Computed values

r2SCAN+rVV10 run on Mn2(PO4)F (manganese(II) phosphate fluoride) [C2/c, No. 15] finished: magnetic moment = 0.00 μ_B/atom
DFT (r2SCAN) run on BErPt2 [P6222, No. 180] finished: exothermicity of the O2 uptake reaction = 9.22 eV per molecule, O2 mass uptake (step 1) = 2.8 %
DFT (r2SCAN) run on Be6H13Li [P21/c, No. 14] finished: mean atomic volume = 8.0 Å3/atom
DFT (r2SCAN) run on Ti2Tc [I4/mmm] finished: max. atomic moment = 0.48 μ_B, spontaneous magnetization = 0.30 T, magnitude of the spin polarisation P at the Fermi energy = 11 %, ferromagnetic stabilization energy relative to the lowest competing magnetic order = 15 meV per magnetic atom
r2SCAN+rVV10 run on Ca3Te6Y2 [R-3m, No. 166] finished: mean atomic volume = 33.2 Å3/atom
DFT (PBE) run on Fe2Zr3Ta2O13 [Cm] finished: crystallographic density Dx = 5.78 g cm⁻³, energy relative to competing phases = 75 meV per atom, cohesive energy = 6.94 eV atom⁻¹
r2SCAN+rVV10 run on SrN (strontium mononitride) [C2/m, No. 12], spin-restricted finished: crystallographic density Dx = 4.00 g cm⁻³, cohesive energy = 4.07 eV atom⁻¹, density of states at the Fermi energy = 0.505 per eV per atom
DFT (r2SCAN) run on FeNaS2 [Cm, No. 8] finished: max. atomic moment = 3.39 μ_B, spontaneous magnetization = 0.00 T, ferromagnetic stabilization energy relative to the lowest competing magnetic order = -445 meV per magnetic atom
r2SCAN+rVV10 run on Cl2Hg3O [Imma, No. 74] finished: magnetic moment = 0.00 μ_B/atom
r2SCAN+rVV10 run on BiInO3 [R-3] finished: bulk modulus K = 59 GPa
DFT (PBE) run on AuZr [Pm-3m, No. 221] finished: ΔEf = -0.48 eV atom⁻¹
rev-vdW-DF2 run on TlHg2AuO4 [I4/m] finished: magnetic moment = 0.00 μ_B/atom
DFT (r2SCAN) run on CdNa2Se2 [P3m1, No. 156] finished: mean atomic volume = 25.1 Å3/atom
PBEsol, harmonic run on KO3Pd2 [R-3m, No. 166], element: K finished: lowest zone-centre optic phonon wavenumber calculated with PBEsol (negative when imaginary) = 96 cm-1, highest zone-centre vibrational frequency in PBEsol neglecting LO–TO splitting = 549 cm-1, lowest phonon frequency at cell-doubling q-points (PBEsol, negative if imaginary) = 33 cm-1, PBEsol frequency of the most unstable phonon mode (negative, or 0 if no mode is unstable) = 0 cm-1, PBEsol highest phonon frequency ω_max = 590 cm-1, ⟨ωph⟩ from PBEsol = 321 cm-1
r2SCAN+rVV10 run on H3O5V2 [C2/m, No. 12] finished: mean atomic volume = 8.3 Å3/atom
PBEsol+DMFT at 600 K with J = 0.3 eV and a fixed double counting run on NbSe4V [P-6m2, No. 187], j: 0.3, double counting: fixed, kelvin: 600 finished: magnetic-ion contribution to the states at the poorer edge of the DMFT gap (0 if there is no gap or a wide band sets it) = 0.0 %